additional cobalt atom in the amorphous ZrO2 matrix, q = +3 e, Fermi level in mid-gap, arithmetic mean over the global-minimum sites of the cells | PBEsol on r2SCAN geometries (remark: not checked against measurements; a learned potential made the glass) | dissolution energy relative to bulk Co 1.38 eV | solution energy with a gas-phase Co atom as reference -4.44 eV
a-InZnO (In:Zn = 5:1), In atom (bonded to 5 O; 3.96 Å from the defect) at an O vacancy (charge +2; the missing O was bonded to 3 In; nearest metals In at 2.3 Å, In at 2.5 Å, In at 3.0 Å, In at 3.6 Å and In at 3.7 Å) | r2SCAN (remark: not checked against measurements; a learned potential made the glass; includes a lasting rearrangement of the glass; without the cell's charged background, about 0.2 eV higher per unit of positive charge; with the core hole its sign may differ) | initial-state chemical shift of the In 1s binding energy from its mean in the defect-free film -0.19 eV | defect-induced initial-state shift in the In 1s binding energy of the same atom -0.16 eV
Mg monomer on Al(110) | PBEsol (remark: the same calculation in r2SCAN+rVV10 missed its lab check on barriers) | minimum activation energy for surface diffusion by hopping 0.298 eV | ΔE_hop, second easiest direction 0.717 eV | adatom–substrate atom exchange barrier 0.276 eV
isolated F adatom on a freestanding 2H-phase MoS2 monolayer biaxially stretched by 4% | r2SCAN+rVV10+SOC (remark: a shallow level, mostly set by the cell's size; such values missed their lab check) | (1+/0) defect level above the top of the valence band 0.42 eV | (1+/0) defect level below the bottom of the conduction band 0.46 eV | charge-state transition energy E(+1/0) on the absolute vacuum scale -5.48 eV
decomposition of surface-bound CH3CH2OH to surface-bound CH2CH2OH and H on Ir(111) with 2.9 coadsorbed CH2CHCH2 per nm², A = 1.03 nm² | r2SCAN+rVV10//rev-vdW-DF2 (remark: the same calculation in rev-vdW-DF2 missed its lab check on clean surfaces' barriers) | activation energy from the adsorbed reactant 0.73 eV | reverse barrier referenced to the products adsorbed separately 1.03 eV
isolated Co adatom on Cu(111) whose top layer contains Ti at a fraction of 1/4 | RPBE (remark: not checked against measurements; the search for paths was incomplete; the adatom is metastable, as it's lower once it enters or rearranges the surface; functionals disagree on its spin; the added element's arrangement is assumed) | minimum activation energy for surface diffusion by hopping 0.431 eV
Ga2O3 in the amorphous state, O atom (bonded to 3 Ga; 3.12 Å from the defect) (the lower in coupling of 2 such) at an O vacancy (charge +2; the missing O was bonded to 3 Ga; nearest metals Ga at 1.7 Å, Ga at 2.0 Å, Ga at 2.8 Å, Ga at 3.3 Å and Ga at 3.3 Å) | r2SCAN (remark: such values missed their lab check; a learned potential made the glass; includes a lasting rearrangement of the glass) | ¹⁷O quadrupole coupling constant (C_Q) 3.87 MHz | asymmetry parameter of the nuclear quadrupole interaction 0.42
clean (0001)-oriented α-Al2O3 surface, C atom (bonded to 2 H and 2 F) of intact adsorbed CH2F2, adsorption density 0.73 nm⁻² | HSE06 ΔSCF on r2SCAN+rVV10 geometries (remark: its lab check passed, but had no case like this; less sure, as electrons probably drifted into a level that the hole pulls down) | C 1s binding energy (referenced to the vacuum level of the adsorbate-free surface, calibrated to one measured line) 295.91 eV
rhombohedral lanthanum aluminum oxide, substitutional nickel on the aluminum site, charge +1, atom: Al with 6 O at 1.87 to 1.98 Å, 3.8 Å from the defect | PBEsol ΔSCF on r2SCAN geometries (remark: such values missed their lab check, which had only other elements) | Al 2p core-electron binding energy shift (ΔCEBE) relative to the pristine lattice 0.17 eV
cubic TiRu [No. 221], calcium diffusion by exchange with a vacancy, substituting for Ti, as a complex with a vacant Ti site | optB86b-vdW on r2SCAN geometries (remark: the same calculation in r2SCAN missed its lab check; may not be converged with the cell's size; an upper bound) | diffusion activation energy at constant vacancy concentration 2.63 eV
In2O3 in the amorphous state, O atom (neighbours In at 2.17 Å (which has 6 O), In at 2.18 Å (6 O), In at 2.29 Å (6 O), In at 2.37 Å (6 O)), defect-free quenched configuration #5, spectral broadening 1 eV, measured ZnO peak used as the energy calibration standard | LAK with a full core hole on r2SCAN geometries (remark: not checked against measurements; a learned potential made the glass) | O K-edge absorption cross section at the 1st of 2 peaks 0.98 Mb | cross section at the 2nd of 2 maxima in the O K-edge NEXAFS 0.90 Mb
slab model of the orthorhombic Pca21 ZrO2 (100) surface (free-standing, 6 cation layers), polar axis: c, supercell: 1×2 (51 Å²), surfaces: bare, defects per supercell: 2 Sm_Zr + 1 V_O, dopant position: outermost cation layer | r2SCAN+rVV10 (remark: not checked against measurements; the doped film is only metastable) | Sm doping energy relative to bixbyite Sm2O3 as reactant and monoclinic ZrO2 as product 0.036 eV per Sm | doping-induced change in the vacuum level difference (dopant-side surface minus opposite surface) -1.41 eV
shorted capacitor of (0001)-oriented wurtzite-type GaN with (001)-oriented, RuO2-terminated SrRuO3 electrodes, 8 cation planes, cubic perovskite SrRuO3 adopting the film's in-plane lattice, monodomain film | PBEsol with a finer k-mesh on r2SCAN+rVV10 geometries (remark: the same calculation in HSE06 missed its lab check; an electrode reconstructed; an interface reacted; a band edge may be pinned at the Fermi level; in GaN, electron barriers came out too high and hole barriers too low) | electron barrier height for polarization directed away from the interface 1.26 eV | electron barrier height for polarization directed toward the interface 0.18 eV | hole barrier height for polarization directed away from the interface 0.67 eV | EF − EV at the interface that the polarisation points towards 1.75 eV
cubic perovskite strontium titanium oxide, substitutional rhodium on the strontium site | DD-RSH-CAM (remark: less sure for a partly filled d or f shell) | (3+/2+) defect level above the top of the valence band 0.38 eV | (3+/2+) defect level below the bottom of the conduction band 3.88 eV | (2+/1+) defect level above the top of the valence band 1.14 eV | (2+/1+) defect level below the bottom of the conduction band 3.13 eV
4H-SiC (P63mc) with V on 1.56% of the Si sites (7.6×10²⁰ cm⁻³), periodic array of neutral dopants, site beside 4 C (quasi-cubic), at the undoped r2SCAN lattice, site symmetry m, no spin-orbit coupling | TASK on r2SCAN geometries (remark: not checked against measurements; another form is close in energy, and other methods may prefer it; other states lie between the host-like edges) | theoretical Eg(doped) − Eg(undoped), taken between host-like band edges 0.034 eV
wurtzite gallium(III) nitride, beryllium-iron pair (Be_Ga–Fe_Ga), minimum-energy configuration at every charge state | HSE06 (remark: it may have changed its form; not checked against measurements) | formation energy relative to the unstrained crystal at +1.5% hydrostatic volume strain, charge +1, Fermi energy at the valence band edge 80 meV